Calculated properties

monoclinic HfO₂ (P2₁/c, #14), N–Ta defect pair (N_O–Ta_Hf), charge -1, spin 1/2, on the O site with 4 Hf at a mean 2.20 Å, about C1 symmetry, nucleus: Hf with 6 O at 2.05 to 2.26 Å and 1 N at 2.12 Å, 3.34 Å from the atom with the most spin; DD-PBE0 on HSE06 geometries; net spin on the atom (in its Voronoi cell) 0.012 electrons
3C-SiC, C–H defect pair (C_Si–Hᵢ), 3C polytype, charge 0, spin 1/2, about C3v symmetry, nucleus: C with 3 C at 1.57 Å and 1 H at 1.65 Å, part of the defect and with the most spin; r²SCAN on HSE06 geometries; net spin on the atom (in its Voronoi cell) 0.436 electrons